crystal; space group; system; method; remark; result
orthorhombic Ge1 Si2 Sn1; Ama2, No. 40; (100) face, 10.0 Å thick hydrogen-passivated film; LDA; -; ionisation energy 4.41 eV
orthorhombic Pd1 Pt1 Si1; Pnma, No. 62; nickel atom occupying a palladium lattice site (NiPd), substitution level 1/8; r²SCAN+rVV10; doubtful: it includes the strain energy of another functional's geometry; substitution energy 0.79 eV